PBEsol run on palladium monosilicide in Pnma, no. 62, disorder due to antisite defects, long-range order parameter 0.75, where 1 is ordered and 0 random (remark: a cell changed shape, which a film might not allow) finished: typical distance from Pd to the nearest Pd = 2.77 Å, typical distance from Pd to the nearest Si = 2.41 Å, typical distance from Si to the nearest Si = 2.59 Å